1. aqueous [Fe(C3H2O4)(OH)(H2O)2]⁻, trigonal bipyramidal, quintet, ligand bound by 2 carboxyl O; ligand, in any protonation state: malonate: ωB97M-V/SMD//B3LYP-D4 with no outer waters lowest Wiberg bond order from Fe to the ligand's carboxyl O 0.18, highest Wiberg bond order from Fe to the ligand's carboxyl O 0.21, Wiberg bond order from Fe to hydroxide 0.39, lowest Wiberg bond order from Fe to water 0.12, highest Wiberg bond order from Fe to water 0.15
2. Mo (bcc) sigma-5 (310)[001] symmetric tilt boundary containing Y, Mo substitutional site, 2.1 Å off the boundary plane, 1 solute/0.78 nm²: DFT (r2SCAN) (remark: this method missed its lab check) segregation energy from a substitutional site in bulk Mo (negative if bound) -0.33 eV